Simulation summary

HSE06 on r2SCAN+rVV10 geometries predicts that zinc blende Ga0.75Sc0.25N with Y on 4.17% of the cation sites (stress-free, one quasi-random Ga34Sc12Y2N48 cell) (remark: not checked against measurements) has a VBO vs. wurtzite phase, anion-site alignment of -0.11 eV and a ΔEc relative to wurtzite (anion-aligned) of -0.21 eV.
HSE06 on r2SCAN+rVV10 geometries gives zb-GaN:Mg,Hf with Mg on 16.7% and Hf on 16.7% of cation sites (fully relaxed Ga32Mg8Hf8N48 supercell, one special quasi-random structure) (remark: not checked against measurements) a VBO vs. wurtzite phase, anion-site alignment of -0.32 eV and a ΔEc relative to wurtzite (anion-aligned) of -0.11 eV.